DFT results

Within PBEsol ΔSCF on r²SCAN+rVV10 geometries, a Cl atom (in ClSi; bonded to Si) of reacted SiCl2 (split into ClSi (on Ru) and Cl (on Ru)) on clean Ru(0001) (at a coverage of 0.99/nm²) (remark: not checked against measurements; other products may be lower) is found to have a core-level Cl 2p3/2 binding-energy shift (relative to Cl bonded to Si in gaseous SiCl2, after adding the adsorbate-free surface's work function) of -2.11 eV. A Cl atom (in Cl2Si; bonded to Si; one of 2 alike) of reacted SiCl2 (inserted into a surface Si-O bond) on non-crystalline SiO2 carrying 4.1 OH per nm² of surface (at a coverage of 0.69/nm²) was studied in r²SCAN ΔSCF on r²SCAN+rVV10 geometries (remark: not checked against measurements; one small patch, and a learned potential made the glass; the surface is metastable, as it has a lower form; other products may be lower), where its core-level Cl 2p3/2 binding-energy shift (relative to Cl bonded to Si in gaseous SiCl2) equals -0.61 eV, its initial-state part of the Cl 2p3/2 shift (relative to Cl bonded to Si in gaseous SiCl2) equals 0.14 eV and its final-state (screening) part of the Cl 2p3/2 shift (relative to Cl bonded to Si in gaseous SiCl2) equals -0.75 eV.